{"compound": "HfN (11-20)", "space_group": "P63/mmc", "system": "7.9 Å thick film", "method": "r²SCAN", "vacuum work function [eV]": 3.7, "lab value": "HfN (Fm-3m): work function = 3.7 eV"}